PBEsol on rescaled r2SCAN geometries run on PtAl2 (Fm-3m), Cl trapped at a vacancy of Al, Cl next to 4 Pt and 6 Al (remark: not checked against measurements; the lowest interstitial has a host atom off its site, which may take a high barrier to reach; in the undisturbed crystal it would dissolve less, bind to vacancies much more strongly and perhaps move faster) finished: binding energy of interstitial Cl to the vacancy (positive if they attract, without zero-point energy) = 0.76 eV, binding energy of interstitial Cl to the vacancy (positive if they attract, with zero-point energy from r2SCAN) = 0.76 eV